DFT results

According to HSE06, C on Ge's site next to P on Ge's site in diamond-cubic Ge (Fd-3m) has a net spin moment (charge +1) of 0 μB, a net spin moment (charge 0) of 1 μB and a net spin moment (charge -1) of 0 μB.